Relaxed structures from a DFT study of one N2 molecule in amorphous As2Se3

They can include metastable forms, forms that only their symmetry keeps from distorting, and reference structures, such as a clean host or a free molecule. Many lattices were held, and may come from another functional. Learned potentials proposed many of the starting structures, and made any amorphous part.

A cell of the film with one added N2 (42 As, 2 N and 63 Se atoms), relaxed in r2SCAN+rVV10:
107
Lattice="14.5359 -0.3876 0.4641 -0.3827 14.5631 0.4318 0.491 0.4593 14.5734" pbc="T T T"
Se 4.662 6.038 0.383
As 1.632 10.519 0.517
Se 1.263 1.629 0.692
As 11.539 2.22 0.709
As 2.335 14.271 0.823
As 7.233 1.184 1.146
Se 1.509 8.184 1.177
Se 8.746 12.981 1.439
As 6.487 12.099 1.522
Se 11.347 6.811 1.588
Se 5.832 2.948 2.022
As 5.893 8.651 2.102
As 12.668 8.704 2.344
Se 1.934 4.877 2.352
As 12.893 5.111 2.39
Se 3.1 11.152 2.386
As 9.146 3.855 2.454
Se 7.645 7.071 2.65
Se 10.778 10.207 2.618
Se 5.484 14.02 2.619
As 4.237 5.551 2.707
As 2.153 2.438 2.76
As 12.607 11.828 2.846
Se 8.778 1.515 2.971
Se 6.632 10.568 3.412
Se 11.358 3.607 3.494
Se 4.107 7.841 3.544
Se 11.689 13.872 3.646
As 1.327 10.896 3.997
Se 0.166 2.307 4.102
Se 0.722 13.209 4.475
Se 13.342 8.236 4.615
As 6.936 6.585 4.916
As 1.131 4.143 5.383
As 11.35 7.121 5.411
Se 8.666 5.03 5.553
Se 10.232 0.272 5.743
Se 9.273 11.528 5.723
Se 8.044 8.565 5.765
As 4.915 12.585 5.803
Se 3.25 3.001 5.932
Se 2.762 10.351 5.872
Se 6.775 14.148 5.917
As 12.151 13.99 6.018
Se 12.455 5.076 6.149
Se 1.13 7.184 6.466
As 11.536 11.62 6.501
As 1.209 13.63 6.767
Se 10.075 2.248 6.962
Se 4.526 6.11 7.047
Se 3.521 14.172 7.001
As 7.948 12.681 7.416
Se 5.967 11.225 7.542
Se 11.194 8.146 7.595
As 1.664 11.403 7.713
Se 8.303 5.54 7.815
Se 14.118 9.84 7.845
As 8.798 7.948 7.947
Se 14.658 3.409 8.001
As 13.778 5.67 8.046
Se 5.647 2.437 8.08
As 3.323 3.21 8.338
As 2.529 6.667 8.32
As 5.693 7.385 8.743
Se 11.288 12.202 8.816
Se 3.639 8.767 8.921
Se 1.915 1.272 9.013
As 9.842 1.097 9.072
As 12.81 10.49 9.734
Se 12.12 1.587 9.768
Se 6.301 14.107 9.866
As 7.751 10.923 10.212
As 6.373 1.779 10.281
Se 5.354 5.542 10.252
Se 8.651 2.726 10.369
Se 14.332 11.98 10.926
As 1.794 9.608 11.005
As 0.884 2.173 11.053
Se 14.36 3.958 11.241
Se 9.818 10.151 11.232
Se 8.824 6.506 11.318
As 12.051 3.243 11.498
Se 6.456 9.33 11.555
Se 3.413 11.385 11.589
As 3.841 0.868 11.682
As 7.011 12.805 11.781
Se 2.923 3.125 11.875
N 12.554 6.836 11.854
Se 12.509 13.084 11.929
Se 2.648 7.671 12.092
As 6.599 6.184 12.188
N 11.822 7.515 12.345
Se 9.103 13.871 12.321
As 8.536 8.586 12.57
Se 6.84 3.939 12.968
Se 12.266 1.546 13.178
Se 14.681 9.515 13.303
Se 1.681 14.222 13.322
Se 5.194 0.863 13.703
Se 4.108 10.751 13.705
As 0.887 7.819 13.78
As 11.995 11.714 13.879
As 9.492 12.162 13.976
As 5.05 4.059 14.599
Se 10.189 4.152 14.696
Se 13.807 4.273 14.969
Se 13.039 13.368 15.261

A cell of the film with one added N2 (42 As, 2 N and 63 Se atoms), relaxed in r2SCAN+rVV10:
107
Lattice="14.5359 -0.3876 0.4641 -0.3827 14.5631 0.4318 0.491 0.4593 14.5734" pbc="T T T"
As 1.478 10.42 0.422
Se 1.35 1.853 0.658
As 2.286 14.383 0.926
As 7.287 1.166 1.132
Se 1.498 8.097 1.134
Se 8.847 12.983 1.424
As 6.562 12.148 1.454
Se 11.412 6.803 1.619
Se 5.899 2.984 1.912
As 5.96 8.703 1.947
Se 2.92 11.196 2.241
As 12.961 5.047 2.28
As 12.773 8.729 2.292
As 9.219 3.819 2.438
Se 7.775 7.173 2.455
Se 10.885 10.263 2.547
Se 1.941 5.051 2.574
As 4.293 5.598 2.618
Se 5.611 13.993 2.679
As 2.177 2.609 2.769
As 12.663 11.956 2.756
Se 8.743 1.517 3.03
Se 11.479 3.405 3.264
Se 6.513 10.615 3.34
Se 4.239 7.889 3.432
Se 11.695 13.916 3.703
Se 0.104 2.416 3.968
As 1.347 11.22 4.065
Se 13.445 8.357 4.567
As 7.065 6.556 4.685
Se 1.666 13.537 4.703
N 5.628 3.407 5.046
Se 8.957 5.17 5.27
As 11.394 7.264 5.298
N 6.517 2.935 5.524
As 1.189 3.815 5.629
Se 7.963 8.575 5.672
Se 9.178 11.634 5.652
Se 2.711 10.151 5.78
Se 10.276 0.232 6.018
Se 12.436 5.163 5.952
As 12.146 13.918 6.089
Se 2.762 2.098 6.344
Se 6.625 14.196 6.283
As 4.783 12.613 6.35
Se 1.064 7 6.465
As 11.443 11.546 6.464
Se 4.424 5.952 6.866
Se 10.437 2.349 6.983
As 1.19 13.405 7.056
Se 8.362 5.42 7.525
Se 11.095 8.12 7.55
As 7.995 12.641 7.513
Se 13.902 9.623 7.7
As 1.538 11.029 7.662
Se 6.077 11.093 7.735
As 8.7 7.839 7.83
Se 14.268 3.217 7.967
As 13.643 5.567 7.984
Se 3.362 13.537 8.118
As 2.529 6.513 8.267
Se 5.282 2.14 8.37
As 5.684 7.251 8.478
As 2.972 2.876 8.631
Se 3.666 8.632 8.813
Se 11.214 12.043 8.801
As 10.448 1.904 9.368
Se 1.463 1.149 9.579
Se 11.275 4.147 9.688
As 12.696 10.27 9.653
Se 5.531 5.388 9.988
Se 6.398 13.953 9.96
Se 8.398 2.888 10.22
As 7.917 10.851 10.218
As 6.336 1.567 10.45
Se 0.267 4.728 10.787
Se 14.304 11.727 10.828
As 1.765 9.379 10.945
Se 6.411 9.29 11.341
Se 8.849 6.534 11.449
Se 9.872 10.014 11.414
As 0.909 2.515 11.539
Se 3.157 11.342 11.538
As 3.826 0.78 11.746
Se 3.224 3.176 11.788
As 7.156 12.668 11.837
Se 12.631 13.051 11.82
As 12.438 4.31 11.857
As 6.541 6.114 12.035
Se 2.883 7.599 12.066
Se 9.23 13.788 12.275
Se 12.125 2.067 12.597
As 8.357 8.575 12.643
Se 6.775 3.879 12.848
Se 14.557 9.011 13.173
Se 1.6 14.338 13.444
Se 3.968 10.751 13.623
As 1.098 7.51 13.726
Se 5.183 0.756 13.769
As 12.149 11.808 13.85
As 9.626 12.13 13.978
As 5.035 4.016 14.53
Se 10.073 4.082 14.637
Se 13.76 4.26 14.792
Se 5.082 6.468 14.835
As 11.975 2.634 14.991
Se 12.964 13.596 15.227

A cell of the film with one added N2 (42 As, 2 N and 63 Se atoms), relaxed in r2SCAN+rVV10:
107
Lattice="14.5359 -0.3876 0.4641 -0.3827 14.5631 0.4318 0.491 0.4593 14.5734" pbc="T T T"
As 11.529 2.105 0.496
Se 4.572 5.955 0.452
As 1.52 10.404 0.478
Se 1.285 1.571 0.687
As 2.339 14.195 0.847
Se 1.466 8.068 1.151
As 7.227 1.123 1.252
Se 11.378 6.734 1.579
As 6.378 12.056 1.594
Se 8.66 12.872 1.578
Se 5.886 2.943 2.096
As 5.803 8.579 2.109
As 12.697 8.664 2.3
Se 3.002 11.069 2.31
Se 1.863 4.787 2.412
As 12.917 5.02 2.372
As 9.2 3.761 2.471
Se 7.62 7.042 2.578
Se 10.788 10.152 2.613
Se 5.398 13.997 2.696
As 2.124 2.348 2.792
As 4.163 5.471 2.783
As 12.539 11.881 2.813
Se 8.759 1.456 3.094
Se 11.433 3.405 3.392
Se 6.493 10.49 3.455
Se 4.071 7.76 3.608
Se 11.524 13.829 3.731
As 1.266 10.875 3.979
Se 0.151 2.17 4.159
Se 0.687 13.197 4.423
Se 13.373 8.205 4.564
As 6.984 6.472 4.852
As 11.369 7.084 5.323
As 1.044 4.101 5.367
Se 8.753 4.953 5.476
Se 9.217 11.464 5.632
Se 8.051 8.485 5.681
As 4.873 12.543 5.733
Se 3.263 3.151 5.866
Se 2.709 10.35 5.855
Se 6.778 14.056 5.881
Se 12.482 5.051 6.063
As 12.087 13.869 6.086
Se 10.261 0.228 6.178
Se 1.168 7.11 6.377
As 11.451 11.477 6.494
As 1.204 13.662 6.705
Se 3.524 14.195 6.885
Se 4.61 6.153 7.027
Se 10.576 2.315 7.186
As 7.86 12.5 7.357
Se 11.203 8.078 7.514
Se 5.861 11.111 7.464
Se 8.338 5.486 7.725
As 1.619 11.436 7.688
Se 14.093 9.858 7.77
Se 5.667 2.45 7.941
As 8.807 7.888 7.866
Se 14.616 3.391 8.012
As 13.78 5.654 7.987
As 2.56 6.621 8.247
As 3.391 3.249 8.289
N 13.419 0.005 8.636
As 5.696 7.455 8.754
Se 11.077 11.882 8.831
Se 3.593 8.749 8.91
Se 2.037 1.308 8.954
N 13.13 0.778 9.385
As 10.362 2.003 9.613
Se 7.246 14.436 9.618
As 12.721 10.26 9.694
Se 11.42 4.175 9.845
As 6.449 1.777 10.11
Se 5.4 5.556 10.207
As 7.88 10.868 10.165
Se 8.397 3.21 10.312
Se 0.46 4.603 10.801
As 1.127 2.285 11.027
As 1.67 9.429 10.982
Se 14.133 11.794 10.985
Se 9.791 10.091 11.432
Se 6.372 9.491 11.528
As 7.129 12.953 11.493
Se 8.749 6.601 11.553
Se 3.142 11.322 11.559
As 3.961 0.597 11.688
Se 3.299 2.946 11.791
Se 12.258 12.874 11.926
As 12.659 4.213 11.952
Se 2.717 7.601 12.076
As 6.485 6.148 12.262
Se 9.131 13.81 12.507
Se 12.313 1.975 12.715
As 8.315 8.669 12.739
Se 6.69 3.87 12.978
Se 14.491 9.145 13.247
Se 1.674 14.189 13.345
Se 3.975 10.723 13.632
Se 5.256 0.65 13.746
As 0.945 7.576 13.755
As 11.891 11.63 13.982
As 9.379 12.043 14.115
As 5.001 3.985 14.713
Se 10.148 4.047 14.684
Se 13.852 4.14 14.98
Se 12.857 13.427 15.23

A cell of the film with one added N2 (42 As, 2 N and 63 Se atoms), relaxed in r2SCAN+rVV10:
107
Lattice="14.5359 -0.3876 0.4641 -0.3827 14.5631 0.4318 0.491 0.4593 14.5734" pbc="T T T"
Se 4.48 5.911 0.414
As 1.442 10.371 0.419
As 11.398 2.205 0.456
Se 1.188 1.728 0.635
As 2.213 14.306 0.947
Se 1.434 8.053 1.156
Se 8.794 12.885 1.187
As 6.515 12.053 1.31
As 7.133 1.192 1.352
Se 11.354 6.798 1.591
As 5.855 8.563 1.925
Se 5.662 2.878 2.213
As 12.879 5.055 2.333
As 12.714 8.7 2.323
Se 2.863 11.151 2.252
As 9.164 3.81 2.532
Se 1.725 4.982 2.531
Se 7.639 7.007 2.464
Se 10.832 10.242 2.535
As 1.97 2.522 2.746
Se 5.597 13.822 2.689
As 4.074 5.542 2.755
As 12.561 11.97 2.858
Se 8.706 1.501 3.146
Se 6.535 10.513 3.205
Se 11.416 3.405 3.348
Se 4.134 7.868 3.488
Se 11.492 13.883 3.79
As 1.212 11.034 4.002
Se 14.471 1.894 4.462
Se 13.328 8.254 4.606
Se 1.142 13.393 4.591
As 6.915 6.465 4.714
Se 8.705 4.975 5.349
As 11.308 7.13 5.331
As 0.972 3.881 5.517
Se 7.948 8.475 5.584
Se 9.188 11.455 5.663
Se 2.636 10.173 5.774
Se 12.374 5.065 6.048
As 4.714 12.6 6.029
Se 2.872 2.43 6.086
Se 6.643 14.079 6.115
Se 10.203 0.162 6.232
As 12.053 13.899 6.154
Se 1.049 6.955 6.452
As 11.442 11.506 6.519
Se 4.437 5.896 6.939
As 1.087 13.402 6.983
Se 10.431 2.31 7.104
Se 5.857 10.98 7.424
As 7.823 12.423 7.414
Se 11.049 8.095 7.53
Se 8.269 5.441 7.61
As 1.516 11.075 7.678
Se 3.356 13.705 7.736
As 8.649 7.859 7.786
Se 13.923 9.54 7.826
Se 14.305 3.197 8.026
As 13.635 5.531 8.036
Se 5.36 2.168 8.102
As 2.488 6.46 8.275
As 3.067 2.935 8.433
As 5.636 7.154 8.619
Se 3.61 8.568 8.847
Se 11.17 11.988 8.851
Se 1.601 1.122 9.321
As 10.294 2.016 9.521
As 12.671 10.246 9.733
Se 7.034 14.234 9.739
Se 11.283 4.217 9.764
Se 8.246 3.169 10.094
As 7.735 10.729 10.108
As 6.339 1.645 10.223
Se 5.302 5.322 10.151
Se 0.341 4.638 10.805
Se 14.368 11.653 10.828
As 1.733 9.31 10.959
Se 9.727 9.786 11.11
As 0.943 2.343 11.332
Se 8.627 6.382 11.449
Se 6.293 9.289 11.458
Se 3.155 11.256 11.547
As 7.336 12.77 11.615
As 3.853 0.627 11.768
Se 3.213 2.994 11.814
As 12.523 4.315 11.891
Se 9.661 13.257 11.926
Se 12.973 13.132 11.978
Se 2.812 7.527 12.104
As 6.367 6.024 12.19
N 8.297 1.133 12.586
Se 12.122 2.096 12.65
As 8.306 8.494 12.582
Se 6.592 3.793 13.024
Se 14.516 8.987 13.19
N 9.087 1.352 13.342
Se 1.594 14.203 13.447
Se 3.944 10.672 13.64
Se 5.142 0.667 13.835
As 1.018 7.473 13.753
As 12.355 11.804 13.934
As 9.793 11.878 13.879
As 4.891 3.928 14.738
Se 10.047 4.214 14.736
Se 13.733 4.215 14.891
Se 12.918 13.647 15.345

A cell of the film with one added N2 (42 As, 2 N and 63 Se atoms), relaxed in r2SCAN+rVV10:
107
Lattice="14.5359 -0.3876 0.4641 -0.3827 14.5631 0.4318 0.491 0.4593 14.5734" pbc="T T T"
Se 4.59 5.93 0.49
As 2.412 14.122 0.641
Se 1.431 1.47 0.85
As 1.499 10.186 0.831
As 7.277 1.061 1.187
Se 1.44 7.811 1.427
As 6.528 11.977 1.552
Se 8.793 12.846 1.603
Se 11.376 6.578 1.948
Se 5.915 2.862 2.043
As 5.862 8.544 2.127
As 12.77 8.534 2.392
As 9.278 3.647 2.523
As 12.995 4.824 2.491
Se 10.892 10.119 2.451
Se 3.032 10.964 2.546
Se 2.077 4.6 2.588
Se 7.689 7.019 2.584
Se 5.461 13.899 2.584
As 4.353 5.41 2.835
As 12.654 11.825 2.799
As 2.314 2.155 2.985
Se 8.745 1.351 3.085
Se 11.506 3.151 3.387
Se 6.56 10.469 3.456
Se 4.182 7.701 3.662
Se 11.649 13.789 3.718
As 1.289 10.86 4.192
Se 0.272 2.115 4.267
Se 0.736 13.204 4.548
Se 13.302 8.441 4.749
As 7.064 6.447 4.857
Se 8.877 4.961 5.392
As 11.337 7.221 5.445
As 1.082 4.099 5.463
Se 9.239 11.513 5.604
Se 8.084 8.465 5.745
As 4.838 12.59 5.763
Se 6.741 14.114 5.915
Se 3.309 3.238 6.031
Se 12.473 5.152 6.044
Se 2.749 10.349 6.047
As 12.134 13.861 6.1
Se 10.307 0.253 6.156
Se 1.187 7.107 6.48
As 11.452 11.5 6.533
As 1.2 13.666 6.842
Se 3.519 14.211 7
Se 10.628 2.366 7.114
Se 4.622 6.43 7.112
As 7.865 12.525 7.32
Se 5.896 11.093 7.376
Se 8.37 5.376 7.652
Se 11.162 8.092 7.696
Se 14.07 9.869 7.839
As 1.591 11.43 7.829
As 8.756 7.777 7.932
Se 14.519 3.375 8.05
As 13.742 5.658 8.014
Se 5.639 2.457 8.098
As 2.577 6.682 8.371
As 3.392 3.353 8.452
As 5.642 7.773 8.863
Se 11.125 12.061 8.851
Se 1.901 1.504 9.185
Se 3.455 8.844 9.212
As 10.522 2.09 9.546
Se 7.421 14.513 9.638
As 12.74 10.423 9.749
Se 11.444 4.327 9.786
N 4.118 12.103 9.982
Se 5.628 5.732 10.149
As 6.603 1.81 10.214
As 8.098 10.967 10.184
Se 8.55 3.249 10.348
N 4.473 13.01 10.524
Se 0.371 4.953 10.847
Se 14.225 12.028 10.819
As 1.088 2.678 11.229
As 1.216 8.958 11.294
Se 6.472 9.67 11.511
Se 9.941 10.123 11.497
As 7.422 13.062 11.541
As 3.949 1.067 11.579
Se 3.302 3.413 11.812
Se 8.831 6.751 11.765
Se 12.373 13.066 11.876
As 12.564 4.411 11.971
Se 1.877 11.166 12.19
As 6.525 6.267 12.307
Se 2.865 7.575 12.287
Se 12.31 2.11 12.589
Se 9.398 13.956 12.559
As 8.353 8.85 12.836
Se 6.743 3.969 12.949
Se 1.672 14.538 13.123
Se 14.077 7.871 13.425
Se 5.275 0.828 13.628
Se 3.636 10.772 13.702
As 12.108 11.711 13.895
As 1.272 7.012 14.05
As 9.6 12.11 14.097
As 5.028 3.953 14.673
Se 10.14 4.004 14.715
As 12.016 2.507 14.989
Se 13.846 4.084 14.974
Se 13.074 13.439 15.244

A cell of the film (42 As and 63 Se atoms), relaxed in r2SCAN+rVV10:
105
Lattice="14.5359 -0.3876 0.4641 -0.3827 14.5631 0.4318 0.491 0.4593 14.5734" pbc="T T T"
Se 4.584 5.957 0.403
As 11.491 2.18 0.489
As 1.582 10.448 0.495
Se 1.314 1.672 0.672
As 2.326 14.264 0.819
As 7.271 1.142 1.2
Se 1.514 8.116 1.172
Se 8.741 12.951 1.399
As 6.482 12.065 1.484
Se 11.359 6.777 1.629
Se 5.886 2.926 2.063
As 5.9 8.595 2.058
As 12.923 5.056 2.342
As 12.71 8.693 2.32
Se 3.033 11.127 2.345
As 9.199 3.778 2.514
Se 1.889 4.886 2.521
Se 10.822 10.225 2.502
Se 7.672 7.025 2.582
Se 5.504 13.968 2.631
As 4.219 5.51 2.745
As 12.579 11.936 2.729
As 2.137 2.43 2.788
Se 8.778 1.454 3.068
Se 11.463 3.419 3.361
Se 6.61 10.522 3.368
Se 4.152 7.809 3.552
Se 11.573 13.858 3.704
Se 0.103 2.218 4.047
As 1.282 10.879 3.986
Se 0.724 13.195 4.5
Se 13.331 8.293 4.616
As 6.98 6.476 4.843
As 0.993 4.016 5.447
As 11.342 7.142 5.369
Se 8.746 4.951 5.463
Se 8.044 8.475 5.704
Se 9.263 11.471 5.677
Se 2.711 10.275 5.848
As 4.89 12.534 5.835
Se 3.095 2.869 6.012
Se 6.769 14.068 5.982
Se 10.287 0.179 6.118
Se 12.446 5.082 6.056
As 12.142 13.869 6.063
Se 1.118 7.008 6.473
As 11.518 11.492 6.504
As 1.185 13.551 6.813
Se 4.533 6.053 7.019
Se 10.562 2.304 7.051
Se 3.497 14.062 7.111
As 7.922 12.511 7.42
Se 5.933 11.075 7.501
Se 11.164 8.088 7.583
Se 8.315 5.44 7.719
As 1.629 11.305 7.712
As 8.763 7.851 7.897
Se 14.09 9.725 7.858
Se 14.425 3.26 8.017
As 13.696 5.569 8.043
Se 5.494 2.389 8.117
As 2.547 6.562 8.321
As 3.178 3.134 8.411
As 5.699 7.374 8.681
Se 11.26 12.07 8.82
Se 3.622 8.702 8.899
Se 1.743 1.246 9.171
As 10.499 1.917 9.442
As 12.769 10.366 9.748
Se 11.318 4.159 9.777
Se 6.464 14.086 9.761
Se 5.471 5.51 10.187
As 7.778 10.859 10.176
As 6.334 1.681 10.254
Se 8.441 2.917 10.293
Se 0.337 4.685 10.794
Se 14.293 11.892 10.918
As 1.765 9.468 11
As 0.993 2.387 11.218
Se 9.802 10.1 11.283
Se 8.854 6.56 11.516
Se 6.393 9.328 11.495
Se 3.255 11.351 11.582
As 3.885 0.733 11.66
As 7.038 12.789 11.697
Se 3.223 3.086 11.783
Se 12.515 13.134 11.821
As 12.528 4.283 11.913
Se 2.784 7.628 12.103
As 6.572 6.15 12.216
Se 9.129 13.836 12.25
Se 12.186 2.055 12.687
As 8.425 8.647 12.664
Se 6.759 3.874 12.943
Se 14.57 9.2 13.256
Se 1.628 14.278 13.336
Se 5.226 0.724 13.696
Se 4.05 10.75 13.671
As 1 7.626 13.773
As 12.028 11.837 13.815
As 9.503 12.147 13.92
As 5.042 3.98 14.656
Se 10.099 4.121 14.718
Se 13.799 4.224 14.9
Se 12.878 13.588 15.206

A cell of the film with one added N2 (42 As, 2 N and 63 Se atoms), relaxed in r2SCAN+rVV10:
107
Lattice="14.635 -0.0197 0.0833 -0.0248 14.6683 -0.4297 0.09 -0.4382 14.8518" pbc="T T T"
Se 5.591 11.791 -0.267
As 2.061 4.823 -0.083
As 10.575 9.532 0.069
Se 4.082 6.012 0.546
Se 2.557 13.722 0.497
As 3.358 11.446 0.575
Se 11.936 11.434 0.577
Se 13.757 9.954 0.829
Se 7.5 0.435 1.087
As 6.995 10.48 1.235
As 9.15 13.418 1.266
As 10.357 1.854 1.798
Se 12.722 6.477 1.77
As 10.326 6.579 1.961
Se 12.443 3.05 2.1
Se 6.076 3.396 2.229
Se 0.995 7.864 2.264
Se 0.385 1.101 2.415
Se 10.139 8.971 2.387
As 13.353 8.593 2.797
Se 7.983 12.013 2.839
As 2 14.179 2.787
Se 0.628 12.175 2.905
Se 10.502 -0.031 3.336
As 7.108 1.453 3.264
Se 6.868 7.215 3.257
Se 2.829 3.167 3.495
Se 5.291 -0.097 3.637
As 2.204 9.251 3.861
As 4.886 4.239 4.166
Se 10.239 5.738 4.216
Se 14.349 4.779 4.427
As 12.602 3.121 4.492
As 13.847 0.956 4.594
As 7.828 5.544 4.703
Se 12.444 11.934 4.759
As 7.619 8.843 4.907
Se 3.11 7.295 4.955
As 0.152 12.078 5.251
As 4.118 0.886 5.492
As 1.575 3.815 5.5
Se 0.649 9.712 5.639
Se 5.681 10.027 5.656
Se 5.699 2.716 5.888
Se 11.125 8.698 6.075
Se 0.692 1.702 6.246
Se 9.344 11.814 6.186
Se 8.359 0.554 6.516
As 9.644 2.647 6.473
Se 4.896 13.727 6.49
Se 7.811 7.092 6.583
As 3.982 8.654 6.752
As 11.516 10.967 6.766
As 11.942 0.036 7.018
As 12.453 5.511 7.525
As 9.705 13.845 7.492
As 12.706 7.94 7.734
Se 8.42 4.086 8.008
Se 5.19 6.937 7.963
Se 11.31 2.124 8.104
Se 0.112 5.261 8.216
Se 3.432 13.567 8.325
As 3.627 4.286 8.391
Se 13.335 13.9 8.359
As 6.799 2.412 8.716
Se 5.541 10.925 8.879
As 7.504 9.529 9.127
Se 3.177 6.483 9.286
Se 11.42 6.705 9.337
As 7.226 13.849 9.341
Se 2.217 2.659 9.566
As 14.558 3.326 9.745
As 9.2 11.252 9.82
Se 5.494 4.074 9.918
As 4.981 0.234 10.108
As 11.668 13.779 10.138
Se 1.802 9.646 10.166
Se 8.036 1.364 10.498
As 12.491 10.314 10.585
Se 7.676 6.48 10.979
As 0.387 7.801 10.988
Se 4.903 11.294 11.118
Se 6.757 8.65 11.22
Se 10.259 9.71 11.303
Se 8.053 12.759 11.328
N 1.154 -0.018 11.451
Se 12.263 1.202 11.604
Se 12.886 12.412 11.689
Se 10.106 4.549 11.923
As 3.482 9.425 11.852
Se 14.47 4.178 12.044
As 2.071 4.989 12.296
Se 4.561 -0.123 12.432
Se 13.414 9.022 12.374
N 0.855 -0.101 12.52
As 4.121 2.237 12.653
As 9.116 6.551 12.878
Se 1.508 7.237 13.041
As 10.36 1.365 13.083
Se 2.267 10.921 13.323
As 5.63 5.227 13.449
Se 6.258 2.915 13.554
Se 11.049 3.55 13.846
Se 8.59 10.14 14.221
Se 2.775 2.083 14.646
Se 7.574 5.942 14.658
Se 11.449 0.161 14.848

A cell of the film with one added N2 (42 As, 2 N and 63 Se atoms), relaxed in r2SCAN+rVV10:
107
Lattice="14.635 -0.0197 0.0833 -0.0248 14.6683 -0.4297 0.09 -0.4382 14.8518" pbc="T T T"
N 4.98 8.733 -0.069
As 10.471 9.656 0.04
Se 5.583 12.257 0.062
Se 3.967 5.474 0.498
Se 11.917 11.507 0.523
Se 2.298 13.589 0.466
As 3.373 11.447 0.611
Se 13.712 9.999 0.749
Se 7.682 0.552 1.069
As 9.348 13.571 1.275
As 7.014 10.823 1.414
As 10.471 2.054 1.73
Se 12.701 6.567 1.839
As 10.293 6.691 1.894
Se 12.594 3.161 2.099
Se 6.239 3.384 2.348
Se 0.958 7.953 2.305
Se 10.094 9.069 2.372
Se 0.356 1.076 2.476
As 13.32 8.726 2.776
As 1.919 14.079 2.783
Se 8.205 12.27 2.946
Se 0.486 12.132 2.987
Se 6.804 7.191 3.137
Se 10.679 0.203 3.293
As 7.122 1.333 3.3
Se 5.178 -0.087 3.405
Se 2.862 3.107 3.465
As 2.124 9.297 3.963
Se 10.153 5.712 4.091
As 4.898 4.165 4.209
Se 14.454 4.809 4.374
As 12.669 3.189 4.486
As 7.754 5.545 4.618
As 13.852 0.99 4.671
As 7.536 8.848 4.78
Se 12.333 11.987 4.844
Se 3.034 7.31 4.996
As 0.046 12.079 5.342
As 4.091 0.763 5.381
As 1.658 3.832 5.468
Se 5.626 10.017 5.601
Se 0.532 9.71 5.732
Se 5.644 2.583 5.891
Se 11.002 8.753 6.045
Se 0.722 1.769 6.287
Se 4.995 13.617 6.3
Se 9.243 11.841 6.39
As 9.639 2.676 6.541
Se 7.773 7.142 6.484
Se 8.4 0.562 6.553
As 3.987 8.641 6.775
As 11.431 10.975 6.836
As 11.899 0.054 7.072
As 12.565 5.551 7.189
As 9.69 13.903 7.629
As 12.515 7.931 7.731
Se 5.25 6.931 7.93
Se 8.323 4.074 8.027
Se 0.185 5.477 8.035
Se 3.525 13.437 8.124
Se 11.307 2.157 8.178
Se 13.364 13.9 8.343
As 3.674 4.313 8.377
As 6.764 2.373 8.769
Se 5.692 10.825 8.907
Se 11.235 6.378 9.027
As 7.7 9.509 9.209
Se 3.222 6.502 9.278
Se 2.152 2.711 9.449
As 7.172 13.864 9.449
As 14.534 3.507 9.494
Se 5.474 4.045 9.968
As 9.257 11.335 9.96
As 4.834 0.148 10.057
Se 1.839 9.696 10.124
As 11.861 13.959 10.258
Se 8.006 1.378 10.566
As 12.565 10.419 10.611
As 0.442 7.832 10.932
Se 4.983 11.238 11.122
Se 7.866 6.423 11.2
Se 6.891 8.586 11.265
Se 10.368 9.836 11.445
Se 8.007 12.791 11.434
Se 12.774 1.298 11.673
As 3.56 9.359 11.741
Se 13.122 12.505 11.689
Se 3.754 14.257 11.695
Se 14.388 4.393 11.769
As 2.022 4.977 12.198
Se 10.704 5.222 12.335
Se 13.482 9.044 12.338
As 3.61 1.964 12.534
As 10.77 1.744 12.968
Se 1.551 7.228 12.989
Se 2.381 10.815 13.297
As 8.891 6.473 13.356
As 5.612 4.525 13.499
Se 5.721 2.147 13.68
Se 11.512 3.797 14.014
N 5.811 7.798 14.116
Se 2.031 1.876 14.344
Se 8.499 10.373 14.317
As 1.898 4.248 14.626
Se 7.679 4.806 14.689
Se 11.512 0.331 14.767
